Calculated properties

wurtzite aluminum nitride, complex formed by Al-site Li and a N monovacancy (Li_Al–V_N), charge -2, spin 1/2, about Cs symmetry, nucleus: N with 3 Al at 1.83 Å and 1 Li at 2.02 Å, 4.87 Å from the atom with the most spin | r2SCAN on HSE06 geometries | ¹⁴N quadrupole coupling constant e²qQ/h -0.47 MHz | net spin within the atom's Voronoi cell 0.006 electrons